* orthorhombic GdPd2GaSi2 (Cmmm): r²SCAN ΔH_mix relative to GdPd2Ga3 (P6/mmm) and GdPd2Si3 (P6/mmm) -23.65 meV atom⁻¹, Poisson's ratio (Hill) 0.309, polycrystalline longitudinal sound velocity 5.080 km s⁻¹, isotropic aggregate VS 2.672 km s⁻¹, Debye temperature ΘD from the average sound velocity 348.5 K